Calculated properties

## amorphous Si3N4 with 4.3×10¹⁴ cm⁻² NH2 and 4.3×10¹⁴ cm⁻² NH, reaction N-H* + MoO2Cl2 → N-MoO2Cl* + HCl at a full inhibitor layer of 1,2,4-triazole (bound by triazole + NH2* → C2H2N3* + NH3; 3.4 per nm²), less one molecule per cell,, lateral cell area: 1.16 nm²
r2SCAN+rVV10 results
remark: one patch of a glass that a learned potential made; the slab has a lower form
Mo–N distance between the reacting atoms in the transition state: 1.83 Å
N–H distance between the reacting atoms in the transition state: 1.38 Å
Mo–Cl distance between the reacting atoms in the transition state: 3.48 Å
H–Cl distance between the reacting atoms in the transition state: 1.48 Å